{"compound": "hydroxylated monoclinic HfO2 (001) facet with 7.6 μ-OH groups per nm²", "system": "Hf atom (in C6H17HfN2O; bonded to 2 N and O, and to 3 O of the surface) of the adsorbed product of the step O-Hf(NEtMe)3* + H2O → O-Hf(NEtMe)2(OH)* + HNEtMe (earlier: Hf(NEtMe)4 binds at O-H and loses NEtMe as HNEtMe), adsorbate coverage of 0.95 per nm²", "method": "r2SCAN on r2SCAN+rVV10 geometries", "remark": "the product may have lower forms", "Bader charge of Hf (ground state) [e]": 2.55, "Bader charge of Hf (with the core hole, counting its charge) [e]": 2.61, "adsorbate's gain of Bader electrons with the core hole (which overstates the charge transfer)": 0.31}